Calculated properties

With RPBE, we obtain for MgCdS2 in R3m an electron band mass of 0.20 m₀.

With PBE, we obtain for Ga2CS in P3m1 (remark: doubtful) an electron band mass of 0.16 m₀.

Calculations on layered Li2MnO3 (-3% equibiaxial strain in (001)) with vdW-DF (remark: doubtful) yield an electron band mass of 3.75 m₀.

Calculations on K2TaSbO6 in P4/mmm (uniaxially strained by +2% along [110]) with rSCAN yield an electron band mass of 0.25 m₀.

Calculations on Sc2GaN3 (scandium gallium nitride) in P-3m1 with LAK yield an electron band mass of 0.45 m₀.

With MS2, we obtain for YInN2 (yttrium indium nitride) in I41/amd an electron band mass of 0.18 m₀.

Calculations on glaserite-type K1.5Na0.5SeO4 (uniaxially strained by -1.5% along [1-100]) with r2SCAN yield an electron band mass of 0.56 m₀.

With PBE+D3(BJ), we obtain for a sheet of Sb2OTe2 (+1.5% biaxial strain in its plane) an electron band mass of 0.84 m₀.